| Formula | Space group | System | Functional | Remark | Surface energy [J/m2] |
|---|---|---|---|---|---|
| Ca-Rh-Pd compound Ca5RhPd4 | P4/mmm | (110) slab, film 9.9 angstroms in thickness | rev-vdW-DF2 | doubtful: it includes the strain energy of another functional's geometry | 0.96 |
| ZnTiO3 (zinc titanium oxide) | P-1 | (001) slab, film 10.0 angstroms in thickness | DFT (PBEsol) | - | 0.58 |
| Mg-Pt-Pd-Ga compound Mg3Pt2PdGa3 | P-62m | (10-10) slab, film 18.1 angstroms in thickness | HSEsol | doubtful: it includes the strain energy of another functional's geometry | 1.35 |
| Tl3AsSe3 | R3m | (11-20) surface, 4.9 Å film | MACE-MPA-0 (machine-learned potential) | - | 0.14 |
| Ta-Pt compound Ta8Pt | Fmmm | (001) slab, film 20.5 angstroms in thickness | hybrid DFT (HSE06) | doubtful: it includes the strain energy of another functional's geometry | 3.05 |
| Sr2FeNbO6 (strontium iron niobium oxide) | P2_1/c | (010) slab, film 5.6 angstroms in thickness | r2SCAN+rVV10 | not the ground state | 1.25 |
| YScCr2O8 | I-4m2 | (100) surface, 3.5 Å film | DFT (PBEsol) | - | 0.61 |
| ScGaN2 (scandium gallium nitride) | R-3m | (10-10) slab, film 4.5 angstroms in thickness | PET-OMat-S (machine-learned potential) | - | 1.93 |
| SrScAs (strontium scandium arsenide) | P4/nmm | (100) slab, film 6.4 angstroms in thickness | DFT (PBEsol) | - | 0.86 |
| (11-20)-oriented β-Nb2C surface | - | film 10.8 angstroms in thickness | GAM | doubtful: it includes the strain energy of another functional's geometry | 3.28 |
| Fe-Co-Ni compound Fe3Co2Ni3 | P4mm | (110) slab, film 8.6 angstroms in thickness | EAM (force field) | - | 1.80 |
| (010)-oriented Ga2AlAsTe3 surface | Cm | film 4.1 angstroms in thickness | DFT (r2SCAN) | - | 0.32 |